formula & symmetry & system & theory & remark & result \\
\hline
4H-carborundum & - & phosphorus-titanium pair (P_{C}–Ti_{Si}), 4H polytype, charge 0, spin 1/2, on the quasi-cubic site of C and the quasi-cubic site of Si, about Cs symmetry, nucleus: Ti with 4 C at 1.97 to 2.40 Å, 1 P at 2.36 Å and 1 Si at 2.63 Å, part of the defect and with the most spin & HSE06 & transition-metal guests' couplings missed their lab check; not fully relaxed; much of the isotropic part may be the PAW potential's error; the orbital term is left out, and may be large & ⁴⁷Ti hyperfine matrix eigenvalue with the smallest absolute value 17.8 MHz; intermediate-magnitude principal value of the ⁴⁷Ti hyperfine tensor 18.0 MHz; principal titanium-47 hyperfine parameter of greatest magnitude 52.0 MHz; core contribution to A_iso(⁴⁷Ti) 40.6 MHz \\
pristine cobalt (0001) substrate & - & Ti atom (bonded to 4 Cl, and to Co of the surface) of intact adsorbed TiCl4, coverage = 1.19/nm2 & r2SCAN ΔSCF on r2SCAN+rVV10 geometries & not checked against measurements; about the mean of a spin-split line; less sure for a transition metal in a compound & shift in Ti 2p3/2 core ionisation energy (binding energy plus adsorbate-free surface work function) relative to titanium attached to 4 Cl in TiCl4 gas -5.89 eV; initial-state Ti 2p3/2 binding energy shift (vs. Ti bound to 4 Cl in gaseous TiCl4, work function of the adsorbate-free surface added) -1.48 eV; final-state (FS) term of the Ti 2p3/2 CLS (ref. Ti bound to 4 Cl in TiCl4 gas, adsorbate-free surface WF added) -4.41 eV \\
α-cristobalite SiO2(101) with 4.9 single silanols per nm² & - & band of the Si-O stretch of OH bonded to Si (mixed with the motion of the slab's own bonds; bend of OH bonded to Si; 7 modes per cell) at the reacting site after the step O-H* + RuCpEt(CO)2 → O-Ru(C5H5)(CO)2* + C2H6, 1.6 nm² cell & GGA-PBEsol & not checked against measurements; the product may have lower forms & infrared intensity per cell for polarization perpendicular to the surface 280 km/mol \\
hydroxylated α-Al2O3 substrate, (0001) face, bridging OH site density 15.3 nm⁻² & - & reaction O-H* + (O)2Al(OiPr)* → (O)3Al* + iPrOH (later ligand exchange; following O-H* + AlMe2(OiPr) → O-AlMe(OiPr)* + CH4 and then O-H* + O-AlMe(OiPr)* → (O)2Al(OiPr)* + CH4; the grafted Al is bonded to two O and one OH of the surface), 1.37 nm² surface cell & transition-state theory on RPBE//r2SCAN+rVV10 & r2SCAN+rVV10 missed its lab check on barriers; the products lie above the transition state & base-10 logarithm of the barrier-crossing rate constant in s⁻¹ at 100 °C 4.4; base-10 logarithm of the barrier-crossing rate constant in s⁻¹ at 200 °C 6.2; base-10 logarithm of the barrier-crossing rate constant in s⁻¹ at 300 °C 7.4; base-10 logarithm of the barrier-crossing rate constant in s⁻¹ at 400 °C 8.2 \\
wurtzite gallium mononitride & P6_3mc & fluorine-fluorine pair (F_{i}–F_{i}), charge -2, Cs symmetry, further mode above the host's phonon bands: the 4th highest of 4, largest on an N with 4 Ga as neighbours & r²SCAN & - & mode frequency (harmonic) 767 cm⁻¹ \\
fcc Cu Σ7 (321)[-111] symmetrical tilt boundary containing N & - & 1 solute atom per 0.96 nm² & GGA-PBEsol & only its sign in r2SCAN was checked against measurements & ΔW_sep per solute atom (Rice-Wang), as-cleaved solute site, negative for embrittlement -0.45 eV \\
reaction CH4* → CH3* + H* on Si-terminated MnP-type RhSi(011) (axes b < a < c) precovered with 8.8 CH3 per nm² & - & surface cell area 1.58 nm² & harmonic transition-state theory on optB88-vdW//rev-vdW-DF2 & the same calculation in rev-vdW-DF2 missed its lab check on clean surfaces' barriers; the layer has a lower arrangement that the search missed; the barrier may be too high, as the path starts above the reactants' lowest state; counts from the reactant's rearranged layer; the top may be too high, as its layer is in a higher form than the reactant's; the search may have missed a lower arrangement of the layer; the barrier may be too low, as DFT didn't follow the whole path & log10(s_r) at 300 °C, with s_r the reactive sticking coefficient without blocking by the layer -18.9 \\
IGZO & R3m & arsenic-for-oxygen substitution, ordered configuration, O site (1 Ga, 3 Zn neighbors), charge state q = 0, 1 unpaired e⁻, n_def = 1 × 10²⁰ cm⁻³, isotropic average & PBEsol (partly with r2SCAN force constants) + T-matrix and Boltzmann transport & the same calculation in r2SCAN missed its lab check; leaves out scattering by the defect's spin or reorientation; the real, disordered material conducts heat much less well & κ_L (300 K, boundary MFP 20 nm) 4.19 W/m-K; κ_L (300 K, boundary MFP 100 nm) 6.16 W/m-K; κ_L (300 K, boundary MFP 1000 nm) 8.97 W/m-K \\
a-In–Ga–Zn–O with cation ratio In:Ga:Zn = 3:1:1 & - & O atom (bonded to 4 In; 2.65 Å from the defect) at interstitial H (charge -1; as H on metal; nearest metals In at 1.8 Å, In at 2.2 Å, In at 2.8 Å, Ga at 3.6 Å and In at 3.6 Å) & LAK on r2SCAN geometries & such values missed their lab check; a learned potential made the glass; the structure isn't a minimum in HSE06; usually not the lowest form at this charge; includes a lasting rearrangement of the glass & oxygen-17 quadrupolar coupling C_Q -1.22 MHz \\
hydroxyl-covered monoclinic HfO2(-111) with OH densities of 2.3 nm⁻² (terminal) and 2.3 nm⁻² (bridging) & - & surface Hf atom (bonded to 6 O, and to N of the adsorbate; 1.8 Å below the adsorbate-free surface's top heavy atom) beside intact adsorbed SiH3(NEt2), coverage = 0.76/nm2 & PBEsol ΔSCF on r2SCAN+rVV10 geometries & its lab check passed, but had no case like this; its calibration, in a metal, may not carry over; less sure for a transition metal in a compound & Hf 4f7/2 binding energy (referenced to the vacuum level of the adsorbate-free surface, calibrated to one measured line) 21.06 eV \\
pristine ruthenium (0001) substrate & - & C atom (in C2H6N; bonded to 3 H and N; one of 2 alike) of reacted Ta(NMe2)5 (split into C8H24N4Ta (on Ru) and C2H6N (on Ru)), coverage = 0.99/nm2 & PBEsol ΔSCF on r2SCAN+rVV10 geometries & not checked against measurements; other products may be lower & C 1s XPS chemical shift vs. C bonded to 3 H and N in gas-phase Ta[N(CH3)2]5 (adsorbate-free surface work function added) -0.19 eV \\
a-In–Ga–Zn–O with cation ratio In:Ga:Zn = 1:4:1 & - & O atom (bonded to 1 In and 2 Ga at 1.80 to 2.16 Å), quenched, defect-free, sample ID 8 & r²SCAN & such values missed their lab check; a learned potential made the glass & oxygen-17 quadrupolar coupling C_Q 5.50 MHz; η (EFG) 0.62 \\
gaseous SiH2(NSi2H6) & - & name: (disilylamido)dihydridosilicon & binary-encounter-Bethe (BEB) theory on G0W0 levels//ωB97X-D3(BJ) & not checked against measurements & total electron ionization cross section at 70 eV 14.9 Å²; total electron ionization cross section at 100 eV 14.0 Å²; total electron ionization cross section at 200 eV 10.5 Å²; total electron ionization cross section at 500 eV 5.85 Å²; total electron ionization cross section at 1000 eV 3.48 Å² \\
gaseous Hf(NMe2)3(O2CH) & - & name: tris(dimethylamido)(formato)hafnium & G0W0@ωB97X-D3(BJ)//ωB97X-D3(BJ) & not checked against measurements & binding energy of occupied level 19 counted down from the HOMO, degenerate levels counted once 20.2 eV; binding energy of occupied level 20 counted down from the HOMO, degenerate levels counted once 22.7 eV; binding energy of occupied level 21 counted down from the HOMO, degenerate levels counted once 26.9 eV; binding energy of occupied level 22 counted down from the HOMO, degenerate levels counted once 30.4 eV; binding energy of occupied level 23 counted down from the HOMO, degenerate levels counted once 33.4 eV \\
dissociation step SiH3CH3(a) → CH3(a) + SiH3(a) on the Si-terminated Mo3Si(110) slab with extra Si preadsorbed at an areal density of 8.9 nm⁻² & - & surface cell area 1.35 nm² & RPBE//rev-vdW-DF2 & not checked against measurements & reaction energy for separately adsorbed reactants and products -0.93 eV \\
hafnium diboride & P6/mmm & N trapped at a vacancy of Hf, N at a site neighboring 2 B & r²SCAN & - & d_min(N-B) 1.53 Å; N offset from the closest perfect-lattice Hf position (a vacancy) 1.30 Å \\
vacancy on the Ga site near the interface of SiO2 on both polar surfaces of GaN & - & 5.9 Å into the GaN from interface 1 (Ga-face (0001) GaN against SiO2), site bonded to 4 N & HSE06 & one site in one model; this method missed its lab check; includes rebonding & vertical CTL from q = 0 to q = -1 with respect to the GaN VBM 1.89 eV; reorganization energy in the final charge state, q = 0 → -1 0.59 eV; vertical CTL from q = -1 to q = 0 with respect to the GaN VBM 0.71 eV; reorganization energy in the final charge state, q = -1 → 0 0.60 eV; mass-weighted distortion ΔQ (0/-1) 8.5 amu^½ Å \\
hydroxylated h-La2O3(0001) (10.0 OH nm⁻²) & - & band of the Hf-O stretch of OH bonded to Hf and two La (mixed with the skeletal bend at La bonded to eight O; one mode per cell) at the reacting site before the step O-HfCl3* + H2O → O-HfCl2(OH)* + HCl (earlier: HfCl4 binds at O-H and loses Cl as HCl), cell area 1.2 nm² & rev-vdW-DF2 & such values missed their lab check in r2SCAN+rVV10; one of several forms of this termination & harmonic normal-mode frequency 459 cm⁻¹ \\
elementary step SiF2I* → SiFI* + F* at the Si/Ti-terminated (0001) surface of Ti5Si3 & - & - & optB88-vdW//rev-vdW-DF2 & not checked against measurements; the program warned about an electronic state & reaction energy for separately adsorbed reactants and products -1.10 eV \\
hafnon (hafnium(IV) silicate) & - & titanium-vacancy pair (Ti_{Hf}–V_{O}), charge +1, spin 1/2, about Cs symmetry, nucleus: Hf with 8 O at 2.11 to 2.27 Å, 3.62 Å from the atom with the most spin & PBEsol on HSE06 geometries & hardly checked against measurements for such a metal; the isotropic part lacks core polarization & isotropic hyperfine coupling constant of ¹⁷⁷Hf 12.3 MHz; ¹⁷⁷Hf dipolar HFC A_dip (A∥ = A_iso + 2A_dip) 0.50 MHz \\
Zr on the Hf sublattice at the 180° domain boundary on (010) in polar orthorhombic Hf0.5Zr0.5O2 (Pca2_1, No. 29) & - & tetragonal pattern kept, polar layers in register, cation planes ordered alternately along c, -1% biaxial strain transverse to the polar axis, charge 0, defect at (0, 0, 0) (non-polar parent cell), 1 defect per 53 Å² of wall, path with O staying inside its cation tetrahedron & HSE06 on r2SCAN+rVV10 geometries & not checked against measurements & energy barrier for the DW to step through the point defect, easy direction of motion 0.062 eV; energy barrier for the domain wall to step through the defect in the harder direction 0.082 eV; largest overall uphill energy for the domain wall to get past the defect, easier of the two directions 0.115 eV; overall energy barrier for the domain wall to pass the defect, harder direction 0.116 eV; intrinsic domain-wall motion barrier (no defect) for the same wall area 0.094 eV \\
reaction Rh(Cp)* → Rh(cyclo[CCHCHCHCH])* + H* on Rh(111) & - & - & harmonic transition-state theory on RPBE//rev-vdW-DF2 & an adsorbate's ring lies on the surface, and has nearly left its metal & log10 of the reverse rate constant in s⁻¹ at 300 °C, per site at unit coverages 6.9 \\
gas-phase reaction CoCp(CO)2 + SiF(OSiH3)3 → CoF(CO)2 + Si(OSiH3)3(cyclo[CHCHCHCHCH]) & - & second reactant: a molecular model of a fluoride; surface modeled: silica & ωB97X-D3(BJ) & another of the model's groups binds in the highest saddle, which may lie too low & entropy of the singlet transition state for step 2 of 2 relative to the separated reactants at 298 K and 1 bar -228.2 J/(mol K); zero-point part of the activation enthalpy with respect to the separated reactants in step 2 of the 2-step singlet mechanism 1.0 kJ mol⁻¹ \\
near-interfacial oxygen vacancy in the GeO2/Ge(001) system & - & site in the amorphous GeO2 film, 0.9 Å off interface 2, CN = 2 (Ge) & HSE06 & one site in one model; one charge is only metastable; this method missed its lab check & E_t − E_v (0/-2), a-GeO2 4.51 eV; E_CBM(a-GeO2) − ε(0/-2) 0.67 eV \\